First-principles data

r2SCAN with half a core hole gives an O atom (neighbours Ga at 1.91 Å (which has 5 O), In at 2.09 Å (6 O), Zn at 2.09 Å (5 O), In at 2.29 Å (6 O)) in a-InGaZnO$_{4}$ model prepared by cooling at 3 K/ps (no defects, quench #5, broadening = 1 eV, energy calibrated to expt. ZnO peak) (remark: such values missed their lab check; a learned potential made the glass) an onset of the O K-edge absorption (where the cross-section reaches 0.25 Mb) of 532.17 eV, a centroid of the O K-edge absorption (over 528 to 548 eV) of 538.81 eV, a peak energy of the O K-edge absorption (1st of 3 peaks) of 534.8 eV, a peak energy of the O K-edge absorption (2nd of 3 peaks) of 537.4 eV and a peak energy of the O K-edge absorption (3rd of 3 peaks) of 540.0 eV.